Simulation summary

| crystal | space group | theory | mean density of states in a window of roughly ±0.4 eV centred on EF [states/eV per atom] |
|---|---|---|---|
| CoSnTi | Pnma | DFT (r2SCAN) | 0.529 |